According to r2SCAN+rVV10, the ligand transfer O* + PCl3 → O-PCl2* + Cl*, which hands Cl to a top Y atom (originally bonded to 5 O) on clean Y2O3(111) slab with the bixbyite structure (1.94 nm² cell) has a Bader charge of the reacting Y atom at the transition state of 2.20 e, a Bader charge of the reacting O atom at the transition state of -1.52 e, a Bader charge of the reacting P atom at the transition state of 1.53 e and a Bader charge of the reacting Cl atom at the transition state of -0.58 e.